{"compound": "antipolar Pbca phase of ZrO2 with 6.25% of the cations replaced by La, another 6.25% by Y and 3.12% of the O atoms removed for charge compensation", "system": "stress-free, Zr28La2Y2O62 SQS supercell, one configuration", "method": "DFT (LDA)", "remark": "not checked against measurements", "smallest pseudocubic lattice constant [Å]": 5.089, "length of the middle pseudocubic axis [Å]": 5.097, "largest pseudocubic lattice parameter [Å]": 5.209}
{"compound": "a free-standing (100) film of 6 cation layers cut from β (C2/m) Ga2O3", "system": "indexed on a 12.2 × 3.0 × 5.8 Å cell, 2×1 cell, with 2 H2O taken up on each face per 35 Å² cell", "method": "r2SCAN+rVV10", "remark": "this method missed its lab check", "surface energy γ (mean of both faces, relative to the crystal and free H2O at 0 K) [J/m2]": 0.14, "integral adsorption energy per H2O, starting from the uncovered film (negative for exothermic uptake) [eV]": -0.829}
{"compound": "gas-phase dissociative ionization e⁻ + ZrF2(NMe2) → ZrF2 + NMe2⁺ + 2 e⁻", "method": "r2SCAN-D4//ωB97X-D3(BJ)", "remark": "not checked against measurements; a ground state's spin is unsure; the ion is taken intact, though it has a lower isomer", "thermochemical onset at 0 K [eV]": 12.59}
{"compound": "gaseous GeMe2F2", "system": "name: difluorodimethylgermane", "method": "ωB97X-D3(BJ)", "ZPVE [eV]": 2.137}
{"compound": "HfO2:Gd (Pca2₁, 6.25% cation-site substitution, 1.56% of O sites vacant for charge balance)", "system": "(111) film, +1% epitaxial strain, one Hf30Gd2O63 SQS supercell", "method": "r2SCAN+rVV10", "Bader charge of Gd (average) [e]": 2.20, "Bader charge of Hf (average) [e]": 2.73, "Bader charge of O (average) [e]": -1.37}
{"compound": "W(110): C2H2* → 2 CH*", "method": "rev-vdW-DF2", "carbon–carbon distance in the transition structure (bond being broken) [Å]": 1.97, "transition-state imaginary-mode wavenumber with immobile slab atoms, sign dropped [1/cm]": 466, "net Bader charge of the adsorbate at the transition state [e]": -1.55, "E_ZPE(TS) − E_ZPE(IS) [eV]": -0.08}
{"compound": "zinc-blende SiGe", "system": "defect pair of an oxygen interstitial defect and a boron dopant on a germanium site, ordered phase of the alloy, minimum-energy defect configuration at each q", "method": "hybrid DFT (HSE06)", "remark": "not checked against measurements", "ΔV_rel (q = -1, EF = EV) [Å3]": -4.9, "ΔV_rel (q = -1, EF = EC) [Å3]": -2.1, "strain derivative of the defect formation energy, dE_f/dε, for biaxial tension in the (001) plane, q = -1, EF at the VBM [meV/%]": 33, "strain sensitivity of the defect formation energy under [110] uniaxial tensile stress, signed minimum over orientations (q = -1, Fermi level at VBM) [meV/%]": -39, "upper limit over orientations of the formation energy vs. tensile strain slope, uniaxial stress along [110], charge -1, Fermi energy at the valence band edge [meV/%]": 71}
{"compound": "the gas-phase reaction NbBr4 → NbBr3 + Br", "method": "r2SCAN-D4//PBE0-D3(BJ)", "remark": "not checked against measurements", "enthalpy change for the reaction at 298 K [kJ mol⁻¹]": 352.1}